Calculated properties

At the transition-state theory on optB88-vdW//r²SCAN+rVV10 (no better than guessing on published processes) level, the initial uptake of HfCl4 after the inhibitor diethyl disulfide (100 Pa; a full layer wherever it stays) on clean (0001) surface of ruthenium in comparison with amorphous HfO2 bearing 6.7 OH per square nanometer (10 Pa precursor partial pressure) (remark: r2SCAN+rVV10 missed its lab check on sticking probabilities; first steps on ideal surfaces, not a film's selectivity; one patch of a glass that a learned potential made; this approach missed its lab check on selectivity; uptake on HfO2 may be too high; uptake on Ru(0001) is rough) shows a lg of the substrate-to-substrate uptake rate ratio, Ru(0001) divided by HfO2, T = 150 °C of -6.0.